zircon-type O<sub>4</sub>SiZr, H at an interstitial site adjacent to H at an interstitial site, charge 0, C2 symmetry, local vibrational mode: the highest of 2, mainly a stretch of H-H
functional: r²SCAN
anharmonic fundamental wavenumber without mode coupling: 4202 1/cm
first overtone ν<sub>02</sub> (anharmonic): 8169 1/cm
anharmonic fundamental ν<sub>01</sub> of the doubly deuterated isotopologue (both H → D): 3021 1/cm
anharmonicity-corrected H/D isotopic wavenumber ratio: 1.391
relative anharmonic shift from the harmonic wavenumber: -5.2 %